{"formula": "W3VS7Se", "sg": "Pm", "case": "neutral V-on-W antisite (next to 4 S and 2 Se), 24-atom cell, from the pure elements", "xc": "TM", "remark": "doubtful: it includes the strain energy of another functional's geometry", "E_form [eV]": -0.09}